| formula | symmetry | method | volume [Å³ per atom] |
|---|---|---|---|
| Al1 Cs1 F6 K2 | P2_1/c | r2SCAN | 17.3 |
| Na3 S3 Se1 Ta1 | R3m | r²SCAN+rVV10 | 40.9 |
| KIrIn3 | Pm-3m | r2SCAN | 28.2 |
| Au1 La2 Ni4 P3 | P-4m2 | r2SCAN | 16.1 |